| Compound | Space group | Theory | Largest persistent d-electron local moment in the paramagnet [μB] | Maximum instantaneous local moment of a d shell [μB] |
|---|---|---|---|---|
| Cl6 Mo1 Na1 | R-3, #148 | PBEsol+DMFT | 0.908 | 1.818 |